DFT results

Task: estimate the rev-vdW-DF2 result for solid Os(C6H8)(C6H6) (C6H8 has SMILES C1=CCCC=C1) (molecular crystal, space group P212121, 4 formula units per primitive cell, hypothetical packing copied from the Ru analogue).
Answer: lowest optical phonon frequency at q = 0 27 1/cm